DFT results

At the MS1 level, the (110) surface of YScZnIn (F-43m) (7.5 Å film) shows a work function of 3.77 eV.

According to r2SCAN+rVV10, neutral zirconium on the tin site (Zr<sub>Sn</sub>) (site 3 of 5) in Sn<sub>5</sub>Ni<sub>5</sub>Zr<sub>4</sub>Sc (R3m, #160) (45-atom host supercell, chemical potentials taken from the elemental phases) has a defect formation energy of 3.15 eV.

According to r2SCAN meta-GGA, Ag<sub>2</sub>Au<sub>2</sub>La (100) (I4/mmm, #139) (6.0 Å thin film) has a work function of 3.53 eV.

At the r2SCAN meta-GGA level, indium at the tantalum position (In<sub>Ta</sub>) (12-fold site) in Ta<sub>3</sub>B<sub>2</sub> (P4/mbm, #127) (1 in every 18 substituted) shows a substitution energy of 2.45 eV.

According to r2SCAN+D3(BJ)-ATM+SOC, Pt<sub>2</sub>MoSi<sub>2</sub>Ge (010) (Pmc2<sub>1</sub>, #26) (9.3 Å thin film) has a work function of 4.19 eV.

According to TM, a neutral vacancy on the hafnium sublattice (V<sub>Hf</sub>) in Pd<sub>9</sub>NbHf<sub>2</sub> (P4/mmm, #123) (24-atom host supercell, chemical potentials taken from the elemental phases) (remark: doubtful: it includes the strain energy of another functional's geometry) has a defect formation energy of 3.05 eV.

According to DFT-LDA, AuScY<sub>2</sub> (010) (Imm2, #44) (10.2 Å thin film) has a calculated band gap of 0.00 eV.

According to r2SCAN meta-GGA, NbZrNO<sub>3</sub> (100) (P2<sub>1</sub>, #4) (14.9 Å thin film) has an electron affinity of 4.25 eV.

At the HSE06 hybrid DFT level, Mn substituting for Si in beta-Si3N4 (P63/m) (1 in 18) shows a lattice constant a of 7.600 Å, a lattice constant c of 2.928 Å, a mean distance from the doped site to its 4 nearest neighbours of 1.828 Å and a change in volume per atom of 1.016 %.

At the r2SCAN meta-GGA level, a neutral vacancy on the aluminum sublattice (V<sub>Al</sub>) (site 1 of 2) in Al<sub>3</sub>TiSc<sub>12</sub> (P4/mmm, #123) (32 atoms per supercell) shows a density of states within about 0.4 eV of the Fermi level of 1.429 states/eV per atom.

According to r2SCAN+D4, selenium at the tellurium position (Se<sub>Te</sub>) in GaZn<sub>2</sub>CuTe<sub>4</sub> (I-42m, #121) (1 in every 20 substituted) has a substitution energy of -0.40 eV.

According to r2SCAN meta-GGA, ordered Hf<sub>0.5</sub>Zr<sub>0.5</sub>TiCN (C2/m, #12) has an energy of formation of -1.47 eV per atom.

At the HSEsol level, ordered Sn<sub>0.5</sub>Ge<sub>0.25</sub>Si<sub>0.25</sub>O<sub>2</sub> (010) (Imm2, #44) (9.7 Å thin film) (remark: doubtful: it includes the strain energy of another functional's geometry) shows a surface energy of 1.16 J/m².

According to HSE06 hybrid DFT, a neutral Pd vacancy (next to 11 Cu and 1 Pd) in Pd3Cu13 (Amm2) (32-atom cell) has a density of states within about 0.4 eV of the Fermi level of 0.219 states/eV per atom.

At the DFT (PBEsol) level, silicon at the aluminum position (Si<sub>Al</sub>) in Al<sub>2</sub>Mg<sub>5</sub>Ba (Immm, #71) (1 in every 16 substituted) shows a substitution energy of -0.53 eV.

According to HSE06 hybrid DFT, Ir<sub>3</sub>S<sub>8</sub> (R-3, #148) has a density of states within about 0.4 eV of the Fermi level of 0.176 states/eV per atom.

At the revTPSS level, PtHfGe (P31m, #157) shows a density of states within about 0.4 eV of the Fermi level of 0.402 states/eV per atom.

According to r2SCAN meta-GGA, a neutral Mn vacancy (site 1 of 3) in Mn4CrO8 (C2/m) (26-atom cell) (remark: not the ground state) has a mean outward shift of the defect site's first shell of neighbours of 0.197 Å and a largest shift of a host atom of 0.260 Å.

According to r2SCAN+D3(BJ)-ATM, nitrogen at the oxygen position (N<sub>O</sub>) (next to 1 P) in VY<sub>2</sub>PO<sub>8</sub> (I-4m2, #119) (1 in every 24 substituted) has a calculated widest gap near the Fermi level of 1.350 eV and a calculated gap between filled and empty levels of 1.350 eV.

At the HSE06 hybrid DFT level, GaZn<sub>2</sub>Hf<sub>2</sub> (110) (Cmmm, #65) (12.0 Å thin film) (remark: doubtful: it includes the strain energy of another functional's geometry) shows a surface energy of 2.10 J/m².

According to OFR2, Ti8Pd2CoCu (C2/m) has a calculated band gap of 0.00 eV.

According to r2SCAN meta-GGA, Tl<sub>3</sub>Rb<sub>6</sub>As<sub>2</sub>P (C2, #5) has a bulk modulus of 16 GPa.

According to r2SCAN+rVV10, Sb substituting for S in Al2SSe2 (I41md) (1 in 6) has a net spin moment of the cell of 1 μB and a largest spin moment on one atom of 0.361 μB.

According to r2SCAN+SOC, GaZnAg<sub>2</sub>Sc<sub>4</sub> (11-20) (R-3m, #166) (11.8 Å thin film) has a calculated band gap of 0.00 eV.